{"formula": "tetragonal NiPtSi", "sg": "P4/nmm, No. 129", "xc": "WC", "average DOS within approximately ±0.2 eV of the Fermi level [states/eV per atom]": 0.114}
{"formula": "tetragonal CrCu2GeSe4", "sg": "I-42m, No. 121", "xc": "DFT-PBEsol", "average DOS within approximately ±0.2 eV of the Fermi level [states/eV per atom]": 0.478, "spin polarization P close to the Fermi level [%]": 70.09, "maximum site-projected spin moment [μB]": 3.208}
{"formula": "monoclinic NiCo2Fe3", "sg": "C2/m, No. 12", "case": "at 9 GPa", "xc": "vdW-DF-C09", "average DOS within approximately ±0.2 eV of the Fermi level [states/eV per atom]": 1.532, "spin polarization P close to the Fermi level [%]": 24.89, "maximum site-projected spin moment [μB]": 2.086}
{"formula": "monoclinic IrGe", "sg": "P21/c, No. 14", "xc": "DFT-PBEsol", "average DOS within approximately ±0.2 eV of the Fermi level [states/eV per atom]": 0.139, "polycrystalline shear modulus in the Voigt-Reuss-Hill approximation [GPa]": 80.86, "Hill-averaged Young's modulus [GPa]": 213.4, "Poisson's ratio (Voigt–Reuss–Hill average)": 0.320, "polycrystalline longitudinal sound velocity [km s⁻¹]": 4.537, "S-wave velocity of the polycrystalline material [km s⁻¹]": 2.335}
{"formula": "hexagonal BrI", "sg": "P63/mmc, No. 194", "xc": "r²SCAN+D3(BJ)", "average DOS within approximately ±0.2 eV of the Fermi level [states/eV per atom]": 1.140, "average band velocity magnitude at EF [10⁵ m/s]": 1.604, "energy per atom referenced to the Cmcm structure [meV atom⁻¹]": 452.5}
{"formula": "hexagonal Pt2Si3", "sg": "P63/mmc, No. 194", "case": "+2% biaxial strain in the (10-10) plane", "xc": "MS1", "average DOS within approximately ±0.2 eV of the Fermi level [states/eV per atom]": 0.283, "total energy per atom referenced to zero strain [meV atom⁻¹]": 10.39, "average in-plane stress (tensile positive) [GPa]": 5.258}
{"formula": "tetragonal Al4FeMn3", "sg": "P4/mmm, No. 123", "xc": "LDA (VWN)", "average DOS within approximately ±0.2 eV of the Fermi level [states/eV per atom]": 0.806, "spin polarization P close to the Fermi level [%]": -54.19, "maximum site-projected spin moment [μB]": 1.990}
{"formula": "NbW4Mo5", "sg": "P4/mmm", "xc": "BLYP", "remark": "doubtful: the k-mesh, or the interpolation on it, may be too coarse", "average DOS within approximately ±0.2 eV of the Fermi level [states/eV per atom]": 0.626}
{"formula": "trigonal MoTa2Se4Te2", "sg": "P3m1, No. 156", "case": "+4.5% biaxial strain in the (0001) plane, other dimensions held", "xc": "DFT-HSE06", "average DOS within approximately ±0.2 eV of the Fermi level [states/eV per atom]": 0.594}
{"formula": "PtVMoS6", "sg": "Cm", "case": "at 2 GPa", "xc": "r²SCAN+rVV10", "average DOS within approximately ±0.2 eV of the Fermi level [states/eV per atom]": 0.327}
{"formula": "FeCoSi", "sg": "P3m1", "case": "-1% biaxial strain in the (11-20) plane", "xc": "DFT-r2SCAN", "average DOS within approximately ±0.2 eV of the Fermi level [states/eV per atom]": 0.227, "spin polarization P close to the Fermi level [%]": 97.65, "maximum site-projected spin moment [μB]": 2.855}
{"formula": "monoclinic ReSnS2Se2", "sg": "C2/m, No. 12", "xc": "r²SCAN+rVV10", "average DOS within approximately ±0.2 eV of the Fermi level [states/eV per atom]": 0.318, "spin polarization P close to the Fermi level [%]": 42.72}
{"formula": "tetragonal SnBa2GeO6", "sg": "P4/mmm, No. 123", "xc": "DFT-PBEsol", "average DOS within approximately ±0.2 eV of the Fermi level [states/eV per atom]": 0.148}
{"formula": "Ir3Si", "sg": "I4/mcm", "case": "+3% biaxial strain in the (001) plane", "xc": "MS1", "average DOS within approximately ±0.2 eV of the Fermi level [states/eV per atom]": 0.673, "total energy per atom referenced to zero strain [meV atom⁻¹]": 36.96, "average in-plane stress (tensile positive) [GPa]": 13.53}
{"formula": "cherepanovite (rhodium monoarsenide)", "case": "+1.6% uniaxial strain along [001], other dimensions held", "xc": "DFT-PBEsol", "average DOS within approximately ±0.2 eV of the Fermi level [states/eV per atom]": 0.490, "total energy per atom referenced to zero strain [meV atom⁻¹]": 2.740, "uniaxial stress (tension positive) [GPa]": 3.691}
{"formula": "monoclinic Pd3Ni3Co2", "sg": "P2/m, No. 10", "case": "+2% uniaxial strain along [010]", "xc": "DFT-r2SCAN", "average DOS within approximately ±0.2 eV of the Fermi level [states/eV per atom]": 0.993, "spin polarization P close to the Fermi level [%]": -72.86, "maximum site-projected spin moment [μB]": 2.052}
{"formula": "orthorhombic Rh4CoSrP2", "sg": "Immm, No. 71", "xc": "DFT-r2SCAN", "average DOS within approximately ±0.2 eV of the Fermi level [states/eV per atom]": 0.524}
{"formula": "tetragonal Ti2Mn2CSi2", "sg": "I4/mmm, No. 139", "xc": "PBEsol+SOC", "average DOS within approximately ±0.2 eV of the Fermi level [states/eV per atom]": 0.742, "maximum site-projected spin moment [μB]": 0.832, "maximum absolute site-resolved orbital moment m_orb [μB]": 0.006}
{"formula": "cubic NiSr3O", "sg": "Pm-3m, No. 221", "xc": "LDA+U", "average DOS within approximately ±0.2 eV of the Fermi level [states/eV per atom]": 0.543, "polycrystalline shear modulus in the Voigt-Reuss-Hill approximation [GPa]": 25.00, "Hill-averaged Young's modulus [GPa]": 64.24, "elastic stiffness c11 [GPa]": 90.74, "elastic stiffness c12 [GPa]": 29.23, "elastic stiffness c44 [GPa]": 21.76}
{"formula": "rhombohedral CuLaO3", "sg": "R-3c, No. 167", "xc": "revTPSS", "average DOS within approximately ±0.2 eV of the Fermi level [states/eV per atom]": 0.275}
{"formula": "Mn2PdNiSb2", "sg": "R3m", "case": "+1% biaxial strain in the (0001) plane", "xc": "DFT-PBEsol", "average DOS within approximately ±0.2 eV of the Fermi level [states/eV per atom]": 0.270, "spin polarization P close to the Fermi level [%]": 78.71, "maximum site-projected spin moment [μB]": 3.769, "total energy per atom referenced to zero strain [meV atom⁻¹]": 1.891, "average in-plane stress (tensile positive) [GPa]": 1.734}
{"formula": "A15 RhCr3", "case": "+1% biaxial strain in the (001) plane", "xc": "DFT-HSE06", "average DOS within approximately ±0.2 eV of the Fermi level [states/eV per atom]": 0.794, "total energy per atom referenced to zero strain [meV atom⁻¹]": 4.184, "average in-plane stress (tensile positive) [GPa]": 5.770}
{"formula": "orthorhombic CrVB2", "sg": "Amm2, No. 38", "case": "+2.25% biaxial strain in the (001) plane", "xc": "BLYP", "average DOS within approximately ±0.2 eV of the Fermi level [states/eV per atom]": 0.591, "average band velocity magnitude at EF [10⁵ m/s]": 3.340}
{"formula": "cubic Cu3ZrS4", "sg": "P-43m, No. 215", "case": "-1.5% biaxial strain in the (001) plane, other dimensions held", "xc": "DFT-PBEsol", "average DOS within approximately ±0.2 eV of the Fermi level [states/eV per atom]": 0.909, "total energy per atom referenced to zero strain [meV atom⁻¹]": 3.711, "average in-plane stress (tensile positive) [GPa]": -1.616}